| Crystal | Symmetry | Method | Remark | ω$_{max}$(Γ) [cm^-1] |
|---|---|---|---|---|
| ZnIn4P4Se | R3m | PET-OMat-S (machine-learned potential) | without LO-TO splitting | 338 |